Computed values

With r²SCAN, we obtain for the (010) surface of NaNiO2 (space group P21/c) (4.5 Å film) a largest spin moment on one atom of 1.162 μB.
Calculations on NaGdSe2 (space group R-3m, rhombohedral) with HSEsol yield a largest spin moment on one atom of 7.029 μB.
With r2SCAN+D3(BJ), we obtain for åkermanite-type Sr2CuSi2O7 a largest spin moment on one atom of 0.704 μB.
Calculations on Cl at the N position (Cl_N) (site 4 of 7) in Ta2Nb3V2N7 (space group P3m1, trigonal) (with 14.3% chlorine) with LDA (remark: doubtful) yield a largest spin moment on one atom of 0.000 μB.
With DD-r2SCANH, we obtain for a neutral H interstitial in LuF3 (space group Pm-3m) (32-atom cell) (remark: doubtful: differences from other cells or methods may come from unequal k-meshes, smearings or other settings) a largest spin moment on one atom of 0.382 μB.
Calculations on MgCo2O3 (space group Immm, orthorhombic) with HSE06 (remark: not the ground state) yield a largest spin moment on one atom of 2.700 μB.
With GGA-PBEsol, we obtain for the (001) surface of Mn3CoSi (space group P213) (6.0 Å film) (remark: doubtful) a largest spin moment on one atom of 3.435 μB.
Calculations on C at the O position (C_O) (site 3 of 4) in TaVO5 (space group Pnma, orthorhombic) (1/20 substitution) with GGA-PBEsol (remark: doubtful: differences from other cells or methods may come from unequal k-meshes, smearings or other settings) yield a largest spin moment on one atom of 0.811 μB.